First-principles data

[r2SCAN meta-GGA] amorphous In-Zn mixed oxide with a molar In-to-Zn ratio of 1:1, In atom (bonded to 5 O at 2.07 to 2.32 Å), defect-free quenched configuration #3 (remark: such values missed their lab check, which had only other elements; a learned potential made the glass): ¹¹⁵In quadrupolar coupling constant C_Q = 184 MHz, quadrupolar asymmetry parameter η_Q = 0.46
[PBEsol + Boltzmann transport with electron-phonon scattering] rock-salt ScSb [Fm-3m] (remark: the same calculation in r2SCAN missed its lab check; without dispersion, so weakly bound layers or chains may lie too far apart): resistivity due to electron-phonon scattering at 295 K = 14.9 μΩ-cm, EMFP at 295 K (ρλ product / phonon-limited resistivity) = 24.7 nm
[one-shot HSE06 on r2SCAN+rVV10 orbitals and geometries] slab model of the orthorhombic Pbcn HfO2 (111) surface (free-standing, 5 cation layers), indexed using lattice parameters 4.9, 5.7 and 5.2 Å, applied biaxial strain of -3%, nothing adsorbed (remark: not checked against measurements): parent-crystal energy at the film's strain, referenced to the bulk monoclinic P21/c phase at zero strain = 145.0 meV per cation
[DFT-LDA] polar orthorhombic (Pca21) HfO2 with Mg on 3.12% of the cation sites and compensating vacancies on 1.56% of the O sites, (111) film at -3% biaxial strain, one quasi-random Hf31MgO63 cell, uniform polarization reversal through the tetragonal structure (remark: not checked against measurements): activation barrier for ferroelectric switching = 38.4 meV per formula unit, energy difference between the reversed and initial states at fixed dopant positions = 13.2 meV per formula unit, switched charge density along c divided by two (P_s) = 56.7 μC cm⁻²
[LAK on r2SCAN geometries] a-InGaZnO4 (cooling rate 270 K/ps), O atom (bonded to 2 In and 1 Zn; 2.65 Å from the defect) at an O vacancy (charge 0; the missing O was bonded to 1 In, 1 Ga and 2 Zn; nearest metals Ga at 1.7 Å, In at 1.8 Å, Zn at 2.5 Å, Zn at 2.6 Å and Ga at 3.4 Å) (remark: such values missed their lab check; a learned potential made the glass; the sign means little, as η is near 1): ¹⁷O quadrupolar coupling constant C_Q = 5.02 MHz
[r2SCAN meta-GGA] Ag [Fm-3m], off-center O on Ag's site (remark: not checked against measurements): formation energy relative to the most stable O site = 0.44 eV
[transition-state theory on r2SCAN+rVV10] bare Ru(0001) slab, reaction HfCp2Cl2 → C10H9Cl2Hf* + H* (by C-H scission; HfCp2Cl2 = dichlorobis(cyclopentadienyl)hafnium) at a full inhibitor layer of acetic acid (bound by AcOH → C2H3O2* + ½ H2; 7.6 per nm²), less one molecule per cell,, 10 Pa gas pressure, 1.57 nm² cell (remark: not checked against measurements; assumes that the H is carried off; with estimated vibrations): log10 of the net turnover frequency in s⁻¹ at 150 °C, neglecting competing reactions = -23.7, log10 of the net turnover frequency in s⁻¹ at 250 °C, neglecting competing reactions = -19.5, log10 of the net turnover frequency in s⁻¹ at 350 °C, neglecting competing reactions = -16.6
[a collision-limit estimate on PBE0-D3(BJ)] gas-phase reaction TeMe2 → TeMe + Me (remark: not checked against measurements; spin-orbit coupling is treated only roughly): upper limit of log10 k∞ (k∞ in s⁻¹) at 200 °C = -6.4, upper limit of log10 k∞ (k∞ in s⁻¹) at 300 °C = -2.2, upper limit of log10 k∞ (k∞ in s⁻¹) at 400 °C = 0.7
[PBE0-D3(BJ)/SMD//B3LYP-D4 with no outer waters] aqueous conversion of [Zn(HCO3)(OH)(H2O)3] (trigonal bipyramidal, singlet, ligand bound by 1 O, protonated at O) to [Zn(HCO3)(OH)(H2O)2] (tetrahedral, singlet, ligand bound by 1 O, protonated at O), balanced by liquid water; ligand, in any protonation state: carbonate (remark: not checked against measurements): standard free energy change ΔG° at 25 °C = -6.0 kJ mol⁻¹
[DFT (PBEsol)] wurtzite GaN containing 8.33 at.% lanthanum relative to total cations, (0001) film, +3% biaxial strain, one Ga44La4N48 SQS, single-domain (remark: not checked against measurements): elastic stiffness coefficient c11 (Voigt notation) = 247 GPa, elastic stiffness coefficient c12 (Voigt notation) = 86 GPa, elastic stiffness coefficient c13 (Voigt notation) = 86 GPa, elastic stiffness coefficient c33 (Voigt notation) = 279 GPa, elastic stiffness coefficient c44 (Voigt notation) = 81 GPa
[HSE06 hybrid DFT] alpha-quartz O2Si [P3221], arsenic–hydrogen defect pair (As_Si–H_i), charge -1, spin 1/2, about C1 symmetry, nucleus: H with 1 O at 0.97 Å, part of the defect, 2.55 Å from the atom with the most spin (remark: this charge is never the stable one): smallest-magnitude principal value of the ¹H hyperfine tensor = -2.81 MHz, median-magnitude eigenvalue of A(¹H) = -5.33 MHz, largest-magnitude principal value of the ¹H hyperfine tensor = 7.78 MHz
[ωB97M(2)//PBE0-D3(BJ)] gas-phase reaction Te(NiPr2)2 → Te(NiPr2) + NiPr2 (remark: not checked against measurements): bond-breaking enthalpy at 298 K = 169.0 kJ mol⁻¹
[HSE06 on r2SCAN geometries] GaN [P63mc], Y substituting for Ga at a prismatic stacking fault (PSF) on (11-20), fault vector 1/2[1-101], defect charge q = 0 (remark: not checked against measurements): segregation energy at the site closest to the fault plane (negative = bound) = -0.315 eV
[r2SCAN+rVV10//rev-vdW-DF2] reaction MoH2(Cp)* → MoH2* + (Cp)* on Si-terminated Mo3Si(110) (remark: this method puts whole depositions too far uphill): ΔE of reaction with adsorbates at infinite separation = 1.83 eV
[r2SCAN+rVV10] HfCp2Cl2 adsorbed on Co(0001), with a full layer of H in fcc hollows, molecularly adsorbed at 1.19 per nm²: shortest non-bonded adsorbate H to surface Co distance = 2.97 Å, largest Hf-Cl bond length change, adsorbed minus free molecule = 0.019 Å, largest Hf-C bond length change, adsorbed minus free molecule = -0.012 Å
[r2SCAN (VASP)] Al [Fm-3m], interstitial F at the intrinsic stacking fault on (111): Bader charge of F at the lowest-energy site in the fault = -1.1 e, minimum F–Al separation for the most stable site within the fault = 1.993 Å, Bader charge of F far from the fault = -1.1 e, shortest F–Al bond length far from the fault = 1.996 Å, relaxation volume at a bulk-like site far from the fault plane = 13.2 Å³
[r2SCAN + T-matrix and Boltzmann transport] wurtzite AlN, oxygen dopant on a nitrogen site (ON), -1 charge state, O relaxed off-center, excluding scattering by free carriers, orientationally averaged (remark: this method missed its lab check on dopants that give free carriers; the defect's scattering is probably a little low): n_defect for a 10% reduction in κ_L at 300 K = 2.9e+18 cm⁻³, n_defect for a 50% reduction in κ_L at 300 K = 4.5e+19 cm⁻³
[r2SCAN meta-GGA] wurtzite AlN containing 4.17 at.% scandium relative to total cations, fully relaxed, single Al46Sc2N48 SQS, single domain: piezoelectric tensor component e33 = 1.55 C/m2, piezoelectric tensor component e31 = -0.60 C/m2, piezoelectric tensor component e15 = -0.30 C/m2, clamped-film piezoelectric coefficient e31,f = -1.08 C/m2
[CCSD(T) with measured sublimation enthalpies and rev-vdW-DF2's formation energy of the solid] MoSi2 deposition via MoO2Br2(g) + 3 SiH4(g) → MoSi2(s) + SiBr2(g) + 4 H2(g) + 2 H2O(g): ΔH(298 K) of reaction = -2.52 eV
[ωB97X-D3(BJ)] gaseous RuH2(CO)2⁻, doublet, anion of: dicarbonyldihydridoruthenium: Ru partial atomic charge (Hirshfeld) = 0.03 e, per-atom H Hirshfeld charge = -0.22 e, Hirshfeld fragment charge of each CO ligand = -0.29 e, Hirshfeld spin density on Ru = 1.01, Hirshfeld spin density on each hydrogen atom = 0.00, Hirshfeld spin population on each CO ligand = -0.01
[r2SCAN on r2SCAN+rVV10 geometries] bare NiAl(110), O atom (in CO; bonded to C) of reacted CO2 (split into O (on Al and Ni) and CO (on Ni)), coverage 1.08 per nm² (remark: other products may be lower): O Bader charge (ground state) = -1.14 e, QTAIM charge of O in the presence of the core hole, including the hole's charge = -0.72 e, Bader electrons gained by the adsorbate upon core-hole creation (overestimates the charge transfer) = 0.96
[r2SCAN + T-matrix and Boltzmann transport] cubic BP, antimony dopant on a phosphorus site (SbP), 1 × 10²⁰ neutral defects per cubic centimeter (remark: this method missed its lab check): ⟨τ_ph-def⁻¹⟩ at 1.5 THz = 0.36 ns⁻¹, ⟨τ_ph-def⁻¹⟩ at 2 THz = 1.4 ns⁻¹, ⟨τ_ph-def⁻¹⟩ at 3 THz = 14 ns⁻¹, ⟨τ_ph-def⁻¹⟩ at 4 THz = 200 ns⁻¹, ⟨τ_ph-def⁻¹⟩ at 6 THz = 120 ns⁻¹, ⟨τ_ph-def⁻¹⟩ at 8 THz = 82 ns⁻¹
[transition-state theory with Eckart tunneling on PW6B95-D3(BJ)//ωB97X-D3(BJ)] vapor-phase conversion of Rh(CH2CHCH2)(CO) into RhH(CH2CHCH2)(NH2)(CO) via NH3 oxidative addition (remark: the same calculation in ωB97M-V missed its lab check on rates; may be far slower at low pressure; the pair may be trapped as a complex): decadic logarithm of the reaction rate constant in cm³ per molecule per second at 100 °C in the high-pressure limit = -19.5, decadic logarithm of the reaction rate constant in cm³ per molecule per second at 200 °C in the high-pressure limit = -18.3, decadic logarithm of the reaction rate constant in cm³ per molecule per second at 300 °C in the high-pressure limit = -17.5, decadic logarithm of the reaction rate constant in cm³ per molecule per second at 400 °C in the high-pressure limit = -16.9
[LAK + Landauer transport] Σ3 (110) twist grain boundary in rock-salt ZrN (remark: the same calculation in r2SCAN missed its lab check on pure metals' clean boundaries): RA = 2.78 fΩ m², average electron reflection coefficient = 76.0 %, conductance per area from the Landauer formula = 0.2729 ×10¹⁵ S/m²
[HSE06 on r2SCAN geometries] amorphous In-Ga-Zn-O (In:Ga:Zn = 3:1:2), O atom (bonded to 2 In and 2 Zn at 1.93 to 2.14 Å), defect-free quenched configuration #5 (remark: such values missed their lab check; a learned potential made the glass): ¹⁷O quadrupolar coupling constant C_Q = 2.27 MHz
[r2SCAN+rVV10] tetragonal P42/nmc ZrO2 with Al substituting 6.25% of the cation sites and charge-compensating vacancies on 1.56% of the O sites, coherent with the (001) plane of the polar phase at -1% biaxial strain, in its own most stable orientation, one SQS supercell (Zr30Al2O63) (remark: this method missed its lab check): energy relative to the polar orthorhombic Pca2_1 film = -3.9 meV per formula unit
[PBEsol ΔSCF on r2SCAN geometries] monoclinic O2Zr, oxygen divacancy (VO–VO), charge 0, on the O site with 4 Zr at 2.15 to 2.27 Å, atom: O with 4 Zr at 2.13 to 2.34 Å, 2.5 Å from the defect (remark: such values missed their lab check): O 1s core-level shift relative to the same site in the perfect crystal = 0.08 eV, O 1s binding energy minus its site-averaged value in the defect-free lattice = 0.30 eV
[HSE06 (relaxed in HSE06)] interstitial O in amorphous Ga2O3, at a site where it rests at charge 0 as a peroxide ion, with O bonded to Ga at 1.93 Å, Ga at 1.95 Å, and O bonded to Ga at 1.93 Å (remark: a learned potential made the glass; not checked against measurements, and a related check on crystals missed; one site in one model): (0/−) thermodynamic transition level below the conduction band edge = 1.05 eV, (−/2−) thermodynamic transition level below the conduction band edge = 1.47 eV, (0/2−) thermodynamic transition level above the valence band edge = 2.43 eV, acceptor ionization energy (0/−) = 2.64 eV, (−/2−) thermodynamic transition level above the valence band edge = 2.22 eV
[HSE06 hybrid DFT] alpha-Al2O3 [R-3c], carbon in an interstitial position (C_i), spin state with total moment 1 μB for defect charge +3 and 0 μB for defect charge +2 (remark: the same atoms are lower as another defect): total mass-weighted distortion ΔQ (+3/+2) = 3.25 amu^½ Å, largest atomic displacement between the +3 and +2 charge states = 0.41 Å
[PBE0-D3(BJ)] gas-phase reaction ZnH(OSiMe3) → ZnH + OSiMe3: interatomic distance from zinc to the oxygen atom of the leaving ligand in the reactant = 1.748 Å, total Mayer-Wiberg bond order to the leaving ligand = 0.35, relaxed force constant of the cleaved bond, before cleavage = 369 N/m, sum of Bader atomic charges over the leaving ligand in the reactant = -0.66 e, bond snapping energy (electronic, unrelaxed fragments) = 450 kJ mol⁻¹
[r2SCAN+rVV10] a-Ta2O5 surface, OH coverage 4.7 nm⁻², reaction O-H* + AlMe2(OiPr) → O-AlMe(OiPr)* + CH4 (first ligand exchange), in-plane supercell area 1.27 nm² (remark: one patch of a glass that a learned potential made; the saddle covers only part of the step): zero-point vibrational contribution to the activation energy out of the adsorbed precursor state = -0.09 eV, ΔE_ZPE of the TS with respect to the separated reactants = -0.07 eV
[DFT (PBEsol)] o-Hf0.5Zr0.5O2 (Pca2₁, polar), coherent with the (001) plane of the polar phase at +1% biaxial strain, in its own most stable orientation, one SQS supercell (Hf16Zr16O64) (remark: not checked against measurements): energy relative to the polar orthorhombic Pca2_1 film = -4.2 meV per formula unit